First-principles data

IrLi2O6Os in R-3, under biaxial strain of -1% in the (0001) plane by SevenNet-0 (machine-learned potential) => energy relative to the unstrained cell 1.008 meV/atom, mean in-plane stress, positive in tension -1.592 GPa
W3MoO12 in P4/mmm, -3% uniaxial strain along [001], other dimensions held by SevenNet-l3i5 (machine-learned potential) => energy relative to the unstrained cell 25.42 meV/atom, uniaxial stress, positive in tension -19.73 GPa
ilmenite cadmium titanate in R-3, +2% biaxial strain parallel to (0001), zero out-of-plane strain by DFT (LDA) => energy relative to the unstrained cell 13.31 meV/atom, mean in-plane stress, positive in tension 8.887 GPa
cesium hexachlorogermanate in Fm-3m, under biaxial strain of -0.75% in the (001) plane by DFT-PBE => energy relative to the unstrained cell 0.223 meV/atom, mean in-plane stress, positive in tension -0.141 GPa
trigonal potassium hexafluorogermanate, [0001] axis strained uniaxially by -0.5% by DFT-r2SCAN => energy relative to the unstrained cell 0.139 meV/atom, uniaxial stress, positive in tension -0.259 GPa
ordered Ba0.5Ca0.5TiO3 in P4mm, under biaxial strain of -1.5% in the (001) plane by MACE-MPA-0 (machine-learned potential) => energy relative to the unstrained cell 1.854 meV/atom, mean in-plane stress, positive in tension -0.913 GPa
ZnSnPAs in I212121, -2% biaxial strain in the (001) plane by MACE-MPA-0 (machine-learned potential) => energy relative to the unstrained cell 5.006 meV/atom, mean in-plane stress, positive in tension -1.622 GPa
ordered BiSbSe1.5Te1.5 in Cm, applied [001]–[010] shear of +2.25% by PBE+D4 => energy relative to the unstrained cell 1.403 meV/atom, shear stress 0.652 GPa
Cu2MgSe4Si in Pmn21, [100] axis strained uniaxially by -4.5% by PET-OMat-S (machine-learned potential) => energy relative to the unstrained cell 9.563 meV/atom, uniaxial stress, positive in tension -2.946 GPa
CNTaW in Cm, [010] axis strained uniaxially by +1.5% by SevenNet-0 (machine-learned potential) => energy relative to the unstrained cell 2.624 meV/atom, uniaxial stress, positive in tension 5.065 GPa
ordered Cd0.5Hg0.5Te in P3m1, under biaxial strain of -1% in the (0001) plane by DFT (LDA) => energy relative to the unstrained cell 1.672 meV/atom, mean in-plane stress, positive in tension -0.807 GPa
CGe5Si2 in P3m1, [11-20] axis strained uniaxially by +3% by MACE-MPA-0 (machine-learned potential) => energy relative to the unstrained cell 5.462 meV/atom, uniaxial stress, positive in tension 2.970 GPa
Bi2TeI in R-3m, -0.75% biaxial strain in the (0001) plane by CHGNet 0.3.0+D3(BJ) (machine-learned potential) => energy relative to the unstrained cell 0.174 meV/atom, mean in-plane stress, positive in tension -0.115 GPa
Au2In6Sn in P-3m1, under biaxial strain of +1.2% in the (0001) plane by SevenNet-0 (machine-learned potential) => energy relative to the unstrained cell 0.654 meV/atom, mean in-plane stress, positive in tension 0.330 GPa
zinc-blende aluminum phosphide, applied [110]–[001] shear of +1.5% by PBE0 (remark: doubtful: it includes the strain energy of another functional's geometry) => energy relative to the unstrained cell 0.995 meV/atom
MgCdZnO3 in Imm2, +1.5% uniaxial strain along [100] by DFT-PBE => energy relative to the unstrained cell 0.848 meV/atom, uniaxial stress, positive in tension 1.373 GPa
FePTe3, sheet, +4% uniaxial strain in its plane, at right angles to a shortest lattice vector, other dimensions held by DFT-PBEsol => energy relative to the unstrained cell 13.12 meV/atom, uniaxial stress, positive in tension 2.651 N/m
Al4Ga4NP7 in Cm, applied [001]–[010] shear of +1.2% by PET-OMAD-S (machine-learned potential) => energy relative to the unstrained cell 0.380 meV/atom, shear stress 0.549 GPa
ordered Zn0.5Cd0.5Ga2O4 in F-43m, -4.5% biaxial strain parallel to (001), zero out-of-plane strain by DFT-PBEsol => energy relative to the unstrained cell 60.29 meV/atom, mean in-plane stress, positive in tension -21.02 GPa
titanium aluminide in P-6m2, under biaxial strain of -1% in the (0001) plane by EAM (force field) => energy relative to the unstrained cell 1.727 meV/atom, mean in-plane stress, positive in tension -1.641 GPa
ordered KNaSi0.25Ge0.75As2 in C2, under biaxial strain of -3.6% in the (001) plane by DFT-PBE => energy relative to the unstrained cell 8.549 meV/atom, mean in-plane stress, positive in tension -1.337 GPa
ordered MoS0.25Se0.75Te in P3m1, under biaxial strain of -1.6% in the (0001) plane by DFT (LDA) => energy relative to the unstrained cell 7.352 meV/atom, mean in-plane stress, positive in tension -3.470 GPa
FeIn4MnO8 in F-43m, +2% biaxial strain parallel to (001), zero out-of-plane strain by MACE-MPA-0 (machine-learned potential) (remark: not the ground state) => energy relative to the unstrained cell 9.545 meV/atom, mean in-plane stress, positive in tension 5.243 GPa
ordered Sc0.4In0.2Al0.4N in R-3m, -3.6% biaxial strain parallel to (11-20), zero out-of-plane strain by PET-MAD-S 1.6 (machine-learned potential) => energy relative to the unstrained cell 50.61 meV/atom, mean in-plane stress, positive in tension -23.77 GPa